Within MS-B86bl, SnGe₅SeTe₅ in Cm, No. 8 is found to have a calculated band gap of 0.5 eV.